[ωB97M-V//ωB97X-D3(BJ)] gaseous Li(allyl), name: (allyl)lithium: E(cation, optimized) − E(cation, neutral geometry) = -0.39 eV
[ωB97M-V//ωB97X-D3(BJ)] gaseous SiMe3(OMe), name: methoxytrimethylsilane: E(cation, optimized) − E(cation, neutral geometry) = -0.54 eV
[ωB97M-V//ωB97X-D3(BJ)] gaseous BCl2(NEt2), name: dichloro(diethylamino)borane: E(cation, optimized) − E(cation, neutral geometry) = -0.38 eV
[ωB97M-V//ωB97X-D3(BJ)] gaseous SiCl3(OSiH3), name: trichloro(siloxy)silane: E(cation, optimized) − E(cation, neutral geometry) = -0.96 eV
[ωB97M-V//ωB97X-D3(BJ)] gaseous PH2(iPr), name: isopropylphosphine: E(cation, optimized) − E(cation, neutral geometry) = -0.62 eV
[ωB97M-V//ωB97X-D3(BJ)] gaseous B(SiH3)3, name: tris(silyl)borane: energy change of the cation on relaxation from the neutral geometry (with rearrangement) = -1.28 eV, E(anion, optimized) − E(anion, neutral geometry) = -0.37 eV
[ωB97M-V//ωB97X-D3(BJ)] gaseous SiCl2(NHtBu), name: (tert-butylamido)dichlorosilicon: E(cation, optimized) − E(cation, neutral geometry) = -1.37 eV, E(anion, optimized) − E(anion, neutral geometry) = -1.08 eV
[ωB97M-V//ωB97X-D3(BJ)] gaseous ZnH(OtBu), name: (tert-butoxo)hydridozinc: E(cation, optimized) − E(cation, neutral geometry) = -0.38 eV